## indium gallium oxide (amorphous, 2 In per 1 Ga), O atom (bonded to 3 In; 3.01 Å from the defect) at an O vacancy holding one H (charge -1; as H on metal; the missing O was bonded to 1 In and 2 Ga; nearest metals In at 1.7 Å, Ga at 1.9 Å, Ga at 2.4 Å, In at 3.2 Å and Ga at 3.4 Å)
HSE06 on r2SCAN geometries results
remark: such values missed their lab check; a learned potential made the glass; it may ionize in a larger cell; metals trap two of the electrons, and in HSE06 such forms are almost never as stable as charge +1
¹⁷O quadrupole coupling constant (C_Q): 6.01 MHz

## amorphous 1:2:1 indium-gallium-zinc oxide, O atom (neighbours Ga at 1.85 Å (which has 4 O), Ga at 2.03 Å (5 O), In at 2.21 Å (4 O); 3.55 Å from the defect) at an O vacancy with one H 3.4 Å away (charge 0; as H on metal; the missing O was bonded to 1 In, 2 Ga and 1 Zn; the metals nearest to the vacant site are In at 1.8 Å, Zn at 2.0 Å, Ga at 2.5 Å, Ga at 3.2 Å and Ga at 3.3 Å)
r²SCAN results
remark: a learned potential made the glass; this form is never the stable one in HSE06
s-channel spin population in the atom's projector augmented-wave sphere: 0.004 electrons
p-orbital spin population in the atom's PAW sphere: 0.054 electrons

## aqueous cleavage of the Si-H bond of Si(OSiH3)2(SiH3)-H (a cluster model of silicon's native oxide) by acid hydrolysis with H3O⁺, reactants plus 3 explicit H2O, etchant conc. 1 M, direct non-adduct route
ωB97M-V/SMD//B3LYP-D4 results
remark: this method missed its lab check; the change with temperature is unreliable; probably too high, as the hydronium must stay beside the bond
maximum Gibbs energy rise from the reactants or any minimum to a later transition state at 80 °C: 133.5 kJ/mol
per-bond log10 TST rate (rate in s⁻¹) for 1 M etchant at T = 80 °C: -6.9
maximum Gibbs energy rise from the reactants or any minimum to a later transition state at 160 °C: 149.1 kJ/mol
per-bond log10 TST rate (rate in s⁻¹) for 1 M etchant at T = 160 °C: -5.0

## adsorbed Si2H6 on the mixed Ni/Si-terminated (111) surface of NiSi with an ethylcyclopentadienyl (EtCp) precoverage of 1.9 per nm², supercell area of 1.54 nm²
rev-vdW-DF2 results
remark: this method missed its lab check on clean surfaces; an adsorbed state may be short-lived; the clean surface's cell may differ in width; it binds differently on the clean surface
adsorption energy relative to that on the clean surface (positive = destabilized): -0.01 eV

## amorphous 4:1:1 indium-gallium-zinc oxide, O atom (bonded to 2 Ga and 1 Zn; 3.28 Å from the defect) at an O vacancy holding one H (charge -1; as H on metal; the missing O was bonded to 2 In, 1 Ga and 1 Zn; nearest metals Zn at 2.0 Å, In at 2.2 Å, In at 2.3 Å, Ga at 2.5 Å and Ga at 3.3 Å)
HSE06 on r2SCAN geometries results
remark: such values missed their lab check; a learned potential made the glass; it may ionize in a larger cell; metals trap two of the electrons, and in HSE06 such forms are almost never as stable as charge +1
¹⁷O quadrupole coupling constant (C_Q): 5.31 MHz

## aqueous Sc-O scission with H2O2 as the etching species (no O-O cleavage, Sc(OH)F(H2O)-OSc(OH)2(H2O) cluster for Sc2O3), 3 extra explicit H2O, [etchant] = 1 M, incoming ligand coordinates to the metal first
ωB97M-V/SMD//B3LYP-D4 results
remark: this method missed its lab check; the metal has fewer neighbors than in many solids, so may react far more easily than its film; the metal may hold too few waters; ωB97M-V's barriers on metals are below measured ones; forms with a further bridge, which can be much lower, were left out
maximum Gibbs energy rise from the reactants or any on- or off-path minimum to a later transition state at 25 °C: 46.4 kJ/mol
per-bond log10 TST rate (rate in s⁻¹) for 1 M etchant at T = 25 °C: 4.7

## GaSb (F-43m) at a substitutional Ge doping level of 2.7×10²⁰ cm⁻³ (Sb-site dopant fraction x = 1.56%), ordered array of charge-neutral dopants, undoped lattice constants from r2SCAN+rVV10
r²SCAN results
remark: not checked against measurements
spin–orbit coupling (SOC) contribution to the depth of EF below the valence band top for the pure host with rigid bands at the same hole density: 0.139 eV

## CoAl (cobalt monoaluminide) (Pm-3m, no. 221), uniaxial strain εzz, z ⊥ (110), εxx = εyy = εxy = 0
RPBE results
remark: past the first instability in r2SCAN
true tensile stress σ at ε = 15%: 28.8 GPa
true tensile stress σ at ε = 18%: 30.7 GPa
true tensile stress σ at ε = 21%: 31.7 GPa
true tensile stress σ at ε = 24%: 32.1 GPa
true tensile stress σ at ε = 27%: 31.9 GPa
true tensile stress σ at ε = 30%: 31.2 GPa

## atomic iodine bound to Ru(0001) in the presence of 1.9 preadsorbed Cp ligands per nm², supercell area of 1.59 nm²
rev-vdW-DF2 results
remark: this method missed its lab check on clean surfaces; the clean surface's cell may differ in width
adsorption energy relative to that on the clean surface (positive = destabilized): 0.16 eV

## wurtzite AlN (P63mc), Sc on Al's site next to Y on Al's site, charge -1, spin 1/2, about C1 symmetry, nucleus: Al with 4 N at 1.85 to 1.90 Å, 5.4 Å from the atom with the most spin
PBEsol on HSE06 geometries results
²⁷Al quadrupolar coupling constant: -2.54 MHz
Voronoi spin population of the atom: 0.005 electrons

## 4H-SiC (P63mc), N on C's site next to O on C's site, 4H polytype, charge -1, C1 symmetry, local vibrational mode: the highest of 2, an asymmetric Si-O-Si stretch
HSE06 at r2SCAN's lattice results
harmonic vibrational frequency: 1034 1/cm

## O-covered InP(110) at a coverage of 4.1 O atoms/nm², starting from the clean surface, 1.47 nm² supercell
r2SCAN+rVV10 results
remark: a rebuilt layer, which a real surface needn't reach; from a provisional projection
initial-state average ICOHP of the back bonds to P left unbroken, for surface In that gains 1 added O neighbors: -4.53 eV
mean ICOHP of the intact In–P back bonds after modification, for surface In bonded to 1 added O: -4.75 eV

## oxygen vacancy, amorphous InGaZnO4, 270 K/ps cooling, EF at the CBM, referenced to ½O2
HISS results
remark: a learned potential made the glass; not checked against measurements
standard deviation over samples of the lowest formation energy among all sites, charge +2: 0.27 eV

## 2H-MoS2 (P63/mmc), N on S's site next to Ta on Mo's site, 2H polytype, at the measured lattice, charge 0
r²SCAN results
mean QTAIM charge q(Mo) of 2 atoms 2.4 Å from the centre of the defect: 1.40 e
Bader charge of one S atom 2.4 Å from the defect center: -0.68 e
mean QTAIM charge q(S) of 2 atoms 2.7 Å from the centre of the defect: -0.71 e
mean QTAIM charge q(S) of 2 atoms 3.2 Å from the centre of the defect: -0.72 e
mean QTAIM charge q(Mo) of 2 atoms 3.4 Å from the centre of the defect: 1.25 e
mean QTAIM charge q(S) of 2 atoms 3.4 Å from the centre of the defect: -0.64 e

## initially bare (110) surface of rutile SnO2 after exchanging 4.7 oxygen atoms per square nanometer for 2 bromine atoms apiece, reaction O(surface) + 2 HBr(g) → 2 Br(surface) + H2O(g), 1.29 nm² supercell
HSE06//r2SCAN+rVV10 results
remark: not checked against measurements; sensitive to the slab's thickness
average reaction energy from zero to this coverage: -1.16 eV
mean ΔE_rxn from 3.1 nm⁻² up to this coverage: 0.16 eV

## antipolar orthorhombic (Pbca) HfO2 with Al on 6.25% of the cation sites and Ta on 6.25% of the cation sites, clamped to the polar phase's (001) plane at 0% biaxial strain, in its own lowest orientation, one quasi-random Hf28Al2Ta2O64 cell
r2SCAN+rVV10 results
mean Bader net atomic charge on aluminum: 2.60 e
mean Bader net atomic charge on hafnium: 2.73 e
mean Bader net atomic charge on tantalum: 3.04 e
mean Bader net atomic charge on oxygen: -1.37 e

## hydroxylated m-HfO2(-111) with 2.3 terminal OH, 2.3 bridging OH and 2.3 H2O per nm², surface O atom (bonded to 3 Hf, and to Si of the adsorbate; 1.4 Å below the adsorbate-free surface's top heavy atom) beside reacted SiCl4 (split into Cl3Si (on Hf and O) and Cl (with no bond to the surface)), 0.76 nm⁻² coverage
r2SCAN ΔSCF on r2SCAN+rVV10 geometries results
remark: its lab check passed, but had no case like this; other products may be lower
BE(O 1s) relative to E_vac of the surface prior to adsorption (single-line experimental calibration): 535.42 eV
oxygen 1s core-electron binding energy shift (ΔCEBE) from the same level in the substrate: 0.68 eV
initial-state term of ΔEB(O 1s) relative to the substrate line: 0.44 eV
final-state contribution to the O 1s core-level shift relative to the substrate peak: 0.24 eV

## reaction SiH3N(CH3)2* → SiH2N(CH3)2* + H* on Si-terminated PtSi(011) (axes b < a < c) precovered with 3.8 N(CH3)2 per nm², supercell area of 1.58 nm²
harmonic transition-state theory on optB88-vdW//rev-vdW-DF2 results
remark: the same calculation in rev-vdW-DF2 missed its lab check on clean surfaces' barriers; any barrier to entering the layer is left out; may be too fast, as any rise to the separated fragments isn't counted
log10 of the reactive sticking coefficient at 300 °C, neglecting site blocking by the layer: -5.6

## indium zinc oxide (amorphous, 1 In per 3 Zn), Zn atom (bonded to 4 O; 3.64 Å from the defect) at an O vacancy (charge +2; the missing O was bonded to 2 In and 2 Zn; nearest metals Zn at 2.3 Å, Zn at 2.4 Å, In at 2.5 Å, In at 2.6 Å and Zn at 2.9 Å)
r²SCAN results
remark: not checked against measurements; a learned potential made the glass; without the cell's charged background, about 0.2 eV higher per unit of positive charge; with the core hole its sign may differ
Zn 1s binding energy shift in the initial-state approximation, relative to the Zn mean in the pristine film: 0.03 eV
initial-state chemical shift of the Zn 1s XPS binding energy from the same atom's defect-free value: 0.18 eV

## amorphous 3:1:1 indium-gallium-zinc oxide, In atom (bonded to 5 O at 2.07 to 2.32 Å), no defects, quench #8
r²SCAN results
remark: such values missed their lab check, which had only other elements; a learned potential made the glass
¹¹⁵In nuclear quadrupole coupling constant (C_Q): 218 MHz
ηQ: 0.35

## amorphous Ga2O3, Ga atom (bonded to 4 O; 3.32 Å from the defect) at an O vacancy holding one H (charge -1; as H on metal; the missing O was bonded to 3 Ga; nearest metals Ga at 1.9 Å, Ga at 1.9 Å, Ga at 2.0 Å, Ga at 2.6 Å and Ga at 3.2 Å)
HSE06 on r2SCAN geometries results
remark: such values missed their lab check; a learned potential made the glass; metals trap two of the electrons
C_Q(⁷¹Ga): -27.7 MHz

## the gas-phase ligand exchange WH2Cp2 + BCl3 → WHCp2Cl + BHCl2
r2SCAN-D4//ωB97X-D3(BJ) results
remark: not checked against measurements
ΔH‡ (298 K, singlet path, vs. separated reactants): 47.3 kJ/mol

## single iron adatom at the B-type step edge, with its triangular microfacet, on palladium (111)
transition-state theory on PBEsol results
remark: the same calculation in r2SCAN+rVV10 missed its lab check on barriers; the adatom is metastable, as it's lower once it enters or rearranges the surface; the prefactor is assumed, and may be tenfold off
exchange rate per path for step descent at 25 °C: 4.7e+10 s⁻¹
exchange rate per path for step descent at 100 °C: 1.1e+11 s⁻¹

## oxygen interstitial close to the amorphous HfO2/amorphous InGa3Zn2O8 interface, d = 2.5 Å from interface 1 (a-HfO2 side), Hf_2O_1 neighbour shell at q = +2, Hf_3Zn_1 at q = -2
r²SCAN results
remark: one site in one model; the glass itself may hold the carrier; includes a wider rearrangement of the stack; the defect moves or rebonds away from this site; the same calculation in HSE06 missed its lab check
trap energy ET − EV for the 0/-2 transition, with respect to the a-InGa3Zn2O8 valence band: 1.49 eV

## P6₃mc phase of InN with 2.78% of its indium atoms replaced by tin (8.9×10²⁰ cm⁻³), periodic dopants in the neutral charge state, lattice vectors of the r2SCAN-relaxed undoped host, spin-orbit effects omitted
r²SCAN results
remark: not checked against measurements
EF − EC (undoped host with the same number of electrons in jellium): 1.585 eV

## [TiF2(OH)(H2O)3](aq), oct., spin mult. 2
B3LYP-D4/C-PCM with 12 explicit outer waters results
average first-shell Ti–F distance: 1.924 angstrom
mean bond length ⟨Ti–OH⟩: 1.956 angstrom
average Ti–OH₂ bond length: 2.222 angstrom
number of hydrogen bonds donated to outer-sphere water molecules: 6
number of H-bonds accepted by the solute from the outer waters: 6

## amorphous SiO2 with free OH at a surface density of 1.4 groups/nm², one impact of a neutral 25 eV Ne atom, perpendicular impact, aimed 0.34 Å laterally from an O atom lying 0.6 Å beneath the top and 1.46 Å from a Si atom 1.2 Å beneath the top, 0 K slab
r2SCAN molecular dynamics results
remark: one trajectory, not a mean; a learned potential made the glass
largest depth attained by Ne along the inward normal from the uppermost host atom (negative above it): 1.31 angstrom
shortest distance reached between the projectile and any hydrogen atom: 1.88 angstrom
shortest distance reached between the projectile and any oxygen atom: 1.34 angstrom
shortest distance reached between the projectile and any silicon atom: 2.04 angstrom

## gaseous InC6H16NO in the saturated vapor over solid In2(dmae)2(Me)4, molecular crystal, space group Pna21
PBE0-D4//rev-vdW-DF2 results
remark: the same calculation in rev-vdW-DF2 missed its lab check on differences between like compounds; melting and decomposition are ignored; this method overstates metal-organics' vapor pressures, on average over tenfold
mol. frac. at temp. where VP is 1 Torr: 1.3e-05

## a 4-atom Re cluster on bare WC(0001), ending in W, unreacted with the surface
r2SCAN+rVV10 results
remark: this method missed its lab check
energy of the heaped or upright form relative to the flat-lying form: 1.77 eV

## adsorbate-free Al(111), O atom (bonded to Ru) of intact adsorbed RuO4, 0.91 nm⁻² coverage
RPBE ΔSCF on r2SCAN+rVV10 geometries results
remark: not checked against measurements; at best metastable, as a reacted form is lower; a charge-transfer final state, so the main line may lie higher
O 1s binding energy shift relative to O bonded to Ru in gas-phase RuO4 (work function of the adsorbate-free surface added): -5.40 eV

## tetragonal BaTiO3 (P4mm), interstitial Pt, with the pure elements as reservoirs
r2SCAN with HSE06 band edges results
remark: the perfect host is probably unstable at 0 K; a lower state may be missing; not checked against measurements
formation energy for EF in the middle of the band gap: 3.44 eV
favoured charge state with the Fermi energy at the middle of the band gap: 2 e

## a-In-Ti-O (In:Ti = 5:1) containing an H_i defect, N = 155 atoms, sample 3
r²SCAN results
remark: a learned potential made the glass; the activation energy is too high, to judge by measurements on In-Ga-Zn oxides
Em (long-range, from the deepest site), q = +1: 1.29 eV